Calculated properties

[r2SCAN+rVV10] SrIn2Se2S2 (Cccm, #66): cell volume per atom = 27.4 Å3/atom
[r2SCAN+rVV10] Ag2Ga2Te3Se (C2, #5), (30-1) surface: surface energy = 0.44 J/m2
[HSE06 with spin-orbit coupling where it matters, at 300 K] SrCu2GeSe4 (Ama2, #40): HSE06 density-of-states hole mass mdh = 1.63 mₑ
[r²SCAN] Zn2GaO2N (Cmc21, #36): formation enthalpy = -1.30 eV/atom
[r²SCAN] NaHgAsO4 (Cmcm, #63), neutral oxygen vacancy (VO), O-rich: E_f = 2.14 eV
[r²SCAN] Zn15FeHf16O48 (P1, #1): formation enthalpy = -2.86 eV/atom
[r2SCAN+rVV10] Y2AsO (Pmmn): net spin moment = 0.00 Bohr magnetons per atom
[the study of adsorption in HSE06 (starting from r2SCAN's structures)] pyrophanite (MnTiO3) (R-3), (0001) surface: energy of adsorption of H2O from the Heyd–Scuseria–Ernzerhof (HSE06) functional = -0.72 eV, energy of adsorption of NH3 from the Heyd–Scuseria–Ernzerhof (HSE06) functional = -0.75 eV, HSE06-calculated ΔΔE_ads(H2O − NH3) = 0.02 eV
[r2SCAN0] La4NiSi5O18 (P1, #1) (remark: the magnetic order is undecided): net spin moment = 0.07 Bohr magnetons per atom
[r2SCAN+rVV10] Nb3WSe8 (P63/mmc, #194): ρ = 7.00 g/cc, energy above the convex hull of competing phases = 14 meV/atom, E_coh = 5.07 eV/atom, Fermi-level density of states = 0.46 per eV per atom
[r2SCAN+rVV10] In2SeS5 (P1, #1), (001) surface: surface energy = 0.17 J/m2
[r²SCAN] MgWO4 (magnesium tungstate) (C2/m, #12): ρ = 5.60 g/cc, energy above the convex hull of competing phases = 45 meV/atom, E_coh = 6.12 eV/atom [experimental value: MgWO4 (P2/c): density = 6.89 g/cm³]
[HSE06+D3] CdSbP (I212121, #24): calculated VBM–CBM gap = 0.48 eV
[r²SCAN] Tl4Si5O12 (C2/c, #15): net spin moment = 0.00 Bohr magnetons per atom
[G₀W₀@r2SCAN (with r2SCAN's spin-orbit coupling added)] Sr2Zn2As3 (C2/m): calculated Eg^dir (G0W0+SOC) = 0.86 eV, calculated Eg,dir − Eg (G0W0+SOC) = 0.06 eV
[r²SCAN] Ag16Cu8OsO4(PO4)7 (P1, #1): formation enthalpy = -1.15 eV/atom
[r²SCAN] La3Ti2N6 (I4/mmm, #139): elastic shear modulus = 78 GPa, Young's modulus = 201 GPa
[the study of doping limits (r2SCAN, against HSE06's band edges)] Sn3GeO8 (Immm, #71): n-type doping limit below the conduction band minimum = -2.13 eV, p-type pinning level E_pin − E_VBM = 0.79 eV
[r2SCAN+U] Cr3(PO4)2 (chromium(II) phosphate) (P21/c, #14): formation enthalpy = -2.29 eV/atom
[r²SCAN] Mn7GaN2 (P4/mmm, #123), (001) surface (remark: on the Mn2N side of (001), next to Mn): Ea(H2(g) dissociative adsorption, r2SCAN) = 0.54 eV, r2SCAN energy of H2 fragments coadsorbed on neighboring sites = -0.16 eV, r2SCAN saddle-point energy for H2 dissociation = 0.54 eV
[r²SCAN] Nb2W3Mo4 (I4/mmm, #139), (219) surface: workfunction = 4.01 eV
[r²SCAN] LiMoO2(PO4) (Pna21): calculated VBM–CBM gap = 2.88 eV
[HSE06] Cs2Au2SnS4 (Fddd, #70): calculated direct gap Eg^dir = 3.09 eV, bandgap calculated with spin–orbit coupling (SOC) = 2.86 eV
[r²SCAN] NdNi2Al3 (P6/mmm), neutral Ni vacancy, Ni-rich: E_f = 1.43 eV
[r2SCAN+rVV10] CaSe (calcium selenide) (F-43m, #216): cell volume per atom = 34.8 Å3/atom
[HSE06] KCdAs (P4/nmm, #129): calculated direct gap Eg^dir = 0.90 eV
[r2SCAN+rVV10] GaMo4Te4Se4 (F-43m): ρ = 6.99 g/cc, energy above the convex hull of competing phases = -19 meV/atom, E_coh = 4.23 eV/atom
[the study of a defect (r2SCAN, against HSE06's band edges)] β-yttrium disilicate, interstitial nitrogen atom (N_i): formation energy of the defect with the Fermi level at mid-gap, under growth conditions that favour it = 4.93 eV, ΔEf of the interstitial (EF at mid-gap, μ of the pure element) = 3.90 eV
[r²SCAN] Cs2RuO4 (cesium ruthenate) (Pnma, #62), (101) surface: surface energy = 0.23 J/m2
[r2SCAN+rVV10] CuAlSnS4 (P4122, #91), (111) surface (remark: may be polar): surface energy = 0.81 J/m2
[r²SCAN] full-Heusler ScCo2Ga: cell volume per atom = 13.3 Å3/atom
[the study of adsorption in HSE06+D4 (starting from r2SCAN+rVV10's structures)] NbSeBr3 (P2/c, #13), (110) surface, slab: large: adsorption energy ΔE_H calculated with HSE06+D4 = 1.18 eV